Simulation summary

formula & space group & functional & result \\
\hline
orthorhombic ScPtCu & Cmcm, orthorhombic & r²SCAN & Sc 3d partial density of states at the Fermi level per eV per Sc atom 0.55; Pt 5d partial density of states at the Fermi level per eV per Pt atom 0.11; Cu 3d partial density of states at the Fermi level per eV per Cu atom 0.093 \\
CuSeS & Pmn21 & r²SCAN & Cu 3d partial density of states at the Fermi level per eV per Cu atom 0.38; Se 4p partial density of states at the Fermi level per eV per Se atom 0.53; S 3p partial density of states at the Fermi level per eV per S atom 0.37 \\